Simulation summary

## Na$_{2}$H$_{8}$AsPO$_{10}$ in Pm, #6
PBE results
remark: doubtful: it includes the strain energy of another functional's geometry
energy of mixing ΔE$_{mix}$ (reference states: NaH$_{4}$AsO$_{5}$ and NaH$_{4}$PO$_{5}$, both in space group P21/m): 1.125 meV/atom